First-principles data

Crystal, Space group, Case, Functional, Remark, Result
aluminum (Al), "Fm-3m, #225", "substitutional Cu-Ti pair (both on Al sites), 108-site supercell, 4.03 Å apart, on lattice sites 3.99 Å apart, sharing 4 host neighbours", RPBE on rescaled r²SCAN geometries, "the same calculation in r2SCAN missed its lab check on indium's pairs in Cu and Ag; takes r2SCAN's k-mesh correction, which is too large for this functional; may not be converged with the k-mesh", binding energy E_b (positive values indicate an attractive interaction) 0.044 eV
rhodium (Rh), "Fm-3m, #225", "in tension along [100], other stresses relaxed", r2SCAN, "run without spin, though a magnetic state lies lower at the highest stress; past the first instability in r2SCAN", volumetric strain at a tensile strain of 12.5% 5.8 %; volumetric strain at a tensile strain of 15% 6.9 %; volumetric strain at a tensile strain of 17.5% 7.8 %; volumetric strain at a tensile strain of 20% 9.0 %; volumetric strain at a tensile strain of 22.5% 10.2 %; volumetric strain at a tensile strain of 25% 11.5 %
the aqueous cleavage of the Sn-O bond of Sn(OH)3-OSn(OH)3 (a cluster model of SnO2) by two HF, -, "3 further explicit waters, etchant at 1 mol/L, its parts already together, a path on which the metal first binds the new group", ωB97M-V/SMD//B3LYP-D4, "this method missed its lab check; includes the metal's uptake of water; the metal may hold too few waters; forms with a further bridge, which can be much lower, were left out", Gibbs energy ΔG of the post-reactive complex relative to the reactants at infinite separation (25 °C) -121.4 kJ/mol
stack of amorphous SiO2 between TiN(001) electrodes with 1.7 extra O atoms/nm², -, interface 1, LAK, one small model of the interface; the same calculation in HSE06 failed its lab check, SBH for electrons at the metal/oxide contact 2.20 eV
hafnium oxide (HfO2), "Pca21, #29", "complex of a fluorine dopant on an oxygen site and the oxygen vacancy, in its lowest form at each charge", r2SCAN, the supercell may bias an open shell's anisotropy; not checked against measurements, lowest principal value of the force dipole tensor at defect charge q = 0 (positive when it dilates the crystal) -5.2 eV; middle principal value of the elastic dipole tensor P_ij at q = 0 (positive = expands the crystal) -1.1 eV; maximum eigenvalue of the elastic dipole tensor P_ij for q = 0 (positive = expansive) 2.8 eV
a-InGaZnO4 (cooling rate 270 K/ps), -, "Zn atom (neighbours O at 1.91 and 1.96 Å; H at 1.55 Å; nearest metal Zn at 3.03 Å; 1.55 Å from the defect) at interstitial H (charge -1; as H on metal; nearest metals Zn at 1.6 Å, Ga at 2.4 Å, Ga at 2.6 Å, Zn at 3.3 Å and Zn at 3.4 Å)", r²SCAN ΔSCF, "not checked against measurements; a learned potential made the glass; usually not the lowest form at this charge; includes a lasting rearrangement of the glass; without the cell's charged background, about 0.2 eV higher per unit of positive charge", Zn 2p core-level shift (CLS) from the mean Zn binding energy in the pristine film 0.37 eV
hydrogen adatom on free-standing monolayer hexagonal BN, -, -, HSE06, "such sites, shapes and spins missed their lab check", total spin magnetization for charge state +1 0.0 μB; minimum H–N distance for defect charge +1 1.03 Å; Bader net charge on hydrogen in charge state +1 0.43 e; total spin magnetization for charge state 0 1 μB; minimum H–B distance for defect charge 0 3.70 Å; Bader net charge on hydrogen in charge state 0 0.00 e
a-In–Ga–Zn–O with cation ratio In:Ga:Zn = 5:1:3, -, "O atom (bonded to 1 In, 1 Ga and 1 Zn; 2.67 Å from the defect) at interstitial H (charge +1; as a hydroxyl; nearest metals Zn at 2.2 Å, Ga at 2.4 Å, In at 2.5 Å, In at 2.8 Å and In at 2.9 Å)", LAK on r²SCAN geometries, such values missed their lab check; a learned potential made the glass, nuclear quadrupole coupling constant C_Q of ¹⁷O 4.74 MHz
clean (110)-oriented InP surface, -, "N atom (in C2H6N; bonded to 2 C, and to In of the surface) of the adsorbed product of the step Hf(NMe2)4 → Hf(NMe2)3* + NMe2*, coverage 0.68 per nm²", HSE06 ΔSCF on r²SCAN+rVV10 geometries, "its lab check passed, but had no case like this; the product may have lower forms", nitrogen 1s ionisation energy referred to the adsorbate-free surface's vacuum level after calibration against a single measured line 401.79 eV
gaseous RuH2(PF3)2⁻, -, "doublet, anion of: dihydridobis(trifluorophosphine)ruthenium", ωB97X-D3(BJ), -, distance from the ruthenium centre to a ligand hydrogen atom 1.682 Å; distance from the ruthenium centre to a ligand phosphorus atom 2.145 Å; θ_H-Ru-H 83 °; narrowest H–Ru–P angle 86 °; ∠(H–Ru–P)_max 170 °; θ_P-Ru-P 104 °
substitutional N at a site 5.2 Å below the Mo(111) surface, -, N relaxes off the site, rev-vdW-DF2, -, signed vertical distance of N above the clean slab's top atoms -4.45 Å; N offset from the lattice site 1.42 Å; shortest d(N–Mo) 2.05 Å; Bader charge of the nitrogen atom -1.32 e; max. host atom displacement 0.31 Å
SiClCH3 on Ir(111), -, -, RPBE//rev-vdW-DF2, the same calculation in rev-vdW-DF2 missed its lab check, formation energy w.r.t. CH4(g) + SiH4(g) + HCl(g) + H2(g) -1.77 eV
gaseous CHF=CF, -, "name: 1,2-difluorovinyl radical", ωB97X-D3(BJ), -, minimum Hirshfeld charge on a single F atom -0.08 e; max. Hirshfeld charge on one F atom -0.02 e; partial charge (Hirshfeld) of the C not bound to any H 0.03 e; net Hirshfeld charge on the CH fragment 0.07 e; minimum Hirshfeld spin population on any F atom 0.03; highest fluorine atomic spin population (Hirshfeld) 0.15
the reactant complex of the gas-phase ligand exchange Pt(acac)2 + AlH(CH3)2 → PtH(acac) + Al(acac)(CH3)2, -, singlet; acac: acetylacetonate, ωB97X-D3(BJ), -, Al–O distance (bond formed in the reaction) 2.03 Å; Mayer bond order for the aluminum–oxygen bond established in the course of the reaction 0.35
the reaction 1/3 [CuI]3(g) → Cu(s) + 1/2 I2(g), -, -, rev-vdW-DF2, "this method missed its lab check, putting depositions too far uphill", ΔE_el for the reaction 0.11 eV; reaction free energy at 200 °C with each gas at 1 bar 0.09 eV; reaction free energy at 300 °C with each gas at 1 bar 0.09 eV; reaction free energy at 400 °C with each gas at 1 bar 0.09 eV
layered hexagonal (held flat) GaN with Y on 8.33% of the cation sites, -, "clamped to the wurtzite phase's (0001) plane at -3% biaxial strain, one quasi-random Ga44Y4N48 cell", HSE06 on r²SCAN+rVV10 geometries, this method missed its lab check, calculated band-gap energy (counting any defect levels) 2.84 eV